Calculated properties

Crystal & System & Functional & Hirshfeld partial charge on Mo in the reaction product [e] \\
\hline
gas-phase reaction MoCp2 + C6H5OH → MoH(OC6H5)Cp2 & second reactant: a molecular model of a phenolic hydroxyl; surface modeled: an oxidised carbon mask, or a resist & ωB97X-D3(BJ) & 0.49 \\